DFT results

| crystal | symmetry | functional | density of states at the Fermi energy [per eV per atom] |
|---|---|---|---|
| PtPd2Ca4 | #166 | r2SCAN | 0.49 |